Relaxed structures from a DFT study of Ta on W's site in free-standing monolayer WS2 (2H) under 2% biaxial tension

They can include metastable forms and reference structures, such as a clean host or a free molecule. Learned potentials proposed many of the starting structures, and made any amorphous part.

A slab (S72TaW35, net moment 1 μB), relaxed in rev-vdW-DF2:
108
Lattice="19.4202 0 0 -9.7101 16.8184 0 0 0 19" pbc="T T F"
S -0.001 1.914 7.942
S 6.478 1.868 7.949
S 9.711 1.868 7.949
S -1.624 4.693 7.949
S 1.623 4.693 7.948
S 4.857 4.676 7.948
S 8.093 4.672 7.948
S 11.328 4.672 7.949
S -3.237 7.482 7.947
S 0 7.486 7.946
S 3.237 7.483 7.946
S 6.473 7.475 7.948
S 9.71 7.474 7.948
S 12.947 7.475 7.949
S -4.849 10.274 7.947
S -1.616 10.28 7.947
S 1.616 10.28 7.947
S 4.848 10.274 7.947
S 8.089 10.275 7.95
S 11.331 10.274 7.95
S -6.458 13.066 7.95
S -3.228 13.076 7.948
S 0 13.079 7.948
S 3.227 13.076 7.949
S -8.053 15.861 7.942
S -4.835 15.877 7.949
S -1.611 15.88 7.948
S 1.612 15.88 7.949
S 8.051 15.861 7.943
S 3.241 1.871 7.952
S 12.943 1.868 7.951
S 16.179 1.87 7.954
S 14.563 4.675 7.95
S 6.457 13.067 7.951
S 9.709 13.076 7.954
S 4.834 15.878 7.951
Ta -0.001 0 9.499
W -1.626 2.827 9.5
W 1.626 2.827 9.498
W 4.857 2.804 9.499
W 8.094 2.803 9.501
W 11.327 2.803 9.503
W 14.563 2.804 9.502
W -3.241 5.619 9.501
W 0 5.621 9.5
W 3.24 5.619 9.499
W 6.475 5.607 9.5
W 9.71 5.606 9.502
W 12.946 5.607 9.502
W -4.854 8.41 9.502
W -1.618 8.415 9.501
W 1.618 8.415 9.501
W 4.853 8.41 9.501
W 8.091 8.407 9.501
W 11.329 8.407 9.502
W -6.465 11.203 9.501
W -3.232 11.21 9.502
W 0 11.212 9.502
W 3.231 11.21 9.502
W 6.464 11.203 9.502
W 9.71 11.21 9.501
W -8.075 13.997 9.5
W -4.842 14.008 9.501
W -1.614 14.012 9.503
W 1.613 14.012 9.503
W 4.842 14.008 9.503
W 8.074 13.997 9.501
W -6.449 16.813 9.499
W -3.224 16.816 9.501
W 0 16.817 9.503
W 3.224 16.815 9.503
W 6.448 16.813 9.502
S 3.24 1.871 11.046
S 16.18 1.871 11.048
S 9.71 13.076 11.048
S 0 1.914 11.057
S 6.476 1.869 11.052
S 9.709 1.869 11.055
S 12.943 1.869 11.054
S -1.623 4.692 11.051
S 1.623 4.692 11.05
S 4.856 4.675 11.051
S 8.092 4.672 11.054
S 11.328 4.672 11.055
S 14.564 4.675 11.053
S -3.237 7.482 11.056
S 0 7.485 11.055
S 3.237 7.482 11.055
S 6.473 7.475 11.054
S 9.71 7.474 11.055
S 12.947 7.475 11.055
S -4.849 10.274 11.056
S -1.616 10.279 11.057
S 1.616 10.279 11.057
S 4.849 10.273 11.056
S 8.09 10.274 11.053
S 11.33 10.275 11.053
S -6.459 13.067 11.052
S -3.229 13.076 11.056
S -0.001 13.078 11.058
S 3.228 13.075 11.057
S 6.458 13.066 11.053
S -8.053 15.862 11.057
S -4.836 15.878 11.051
S -1.613 15.881 11.057
S 1.611 15.881 11.058
S 4.835 15.878 11.054
S 8.053 15.862 11.058

A slab (S72TaW35, charge -1), relaxed in rev-vdW-DF2:
108
Lattice="19.4202 0 0 -9.7101 16.8184 0 0 0 19" pbc="T T F"
S 0 1.906 7.933
S 3.237 1.869 7.949
S 6.474 1.867 7.947
S 9.711 1.867 7.947
S 12.947 1.867 7.948
S -1.621 4.683 7.946
S 1.62 4.683 7.945
S 4.854 4.673 7.947
S 8.091 4.672 7.947
S 11.329 4.672 7.947
S 14.566 4.673 7.948
S -3.236 7.479 7.945
S 0 7.48 7.945
S 3.236 7.479 7.945
S 6.472 7.476 7.947
S 9.71 7.476 7.947
S 12.948 7.476 7.947
S -4.851 10.276 7.945
S -1.616 10.279 7.945
S 1.617 10.279 7.945
S 4.851 10.277 7.945
S 8.09 10.279 7.948
S 11.33 10.278 7.948
S -6.465 13.073 7.945
S -3.232 13.078 7.945
S 0 13.079 7.945
S 3.233 13.079 7.946
S 6.465 13.074 7.946
S -8.059 15.865 7.932
S -4.844 15.88 7.944
S -1.614 15.881 7.945
S 1.616 15.881 7.946
S 4.845 15.881 7.946
S 8.06 15.866 7.934
S 16.184 1.869 7.951
S 9.71 13.081 7.95
Ta 0.001 0 9.5
W -1.623 2.819 9.5
W 1.624 2.819 9.5
W 4.855 2.803 9.499
W 8.092 2.802 9.499
W 11.328 2.802 9.5
W 14.566 2.803 9.5
W -3.237 5.615 9.5
W 0 5.615 9.5
W 3.236 5.614 9.499
W 6.472 5.607 9.499
W 9.71 5.606 9.499
W 12.948 5.607 9.5
W -4.853 8.411 9.499
W -1.618 8.413 9.499
W 1.617 8.413 9.5
W 4.852 8.411 9.499
W 8.09 8.41 9.499
W 11.329 8.41 9.499
W -6.466 11.208 9.5
W -3.233 11.211 9.499
W 0 11.212 9.499
W 3.233 11.211 9.5
W 6.466 11.209 9.5
W 9.71 11.213 9.5
W -8.08 14.002 9.5
W -4.847 14.011 9.499
W -1.615 14.012 9.499
W 1.616 14.013 9.499
W 4.848 14.011 9.501
W 8.081 14.002 9.501
W -6.456 16.814 9.499
W -3.229 16.814 9.499
W 0 16.816 9.499
W 3.23 16.814 9.5
W 6.457 16.815 9.501
S 3.238 1.869 11.049
S 0.001 1.906 11.067
S 6.474 1.867 11.051
S 9.71 1.868 11.052
S 12.946 1.868 11.052
S 16.184 1.869 11.05
S -1.621 4.683 11.054
S 1.621 4.683 11.054
S 4.854 4.673 11.051
S 8.091 4.672 11.051
S 11.329 4.672 11.051
S 14.566 4.673 11.052
S -3.236 7.48 11.054
S 0 7.48 11.054
S 3.236 7.479 11.054
S 6.472 7.475 11.052
S 9.71 7.475 11.052
S 12.948 7.476 11.052
S -4.851 10.276 11.054
S -1.617 10.279 11.054
S 1.617 10.279 11.054
S 4.851 10.276 11.054
S 8.09 10.278 11.052
S 11.33 10.278 11.051
S -6.464 13.073 11.054
S -3.232 13.078 11.053
S 0 13.079 11.054
S 3.232 13.078 11.054
S 6.465 13.073 11.055
S 9.711 13.081 11.051
S -8.058 15.865 11.067
S -4.844 15.881 11.054
S -1.615 15.881 11.053
S 1.615 15.881 11.054
S 4.844 15.881 11.055
S 8.061 15.866 11.068
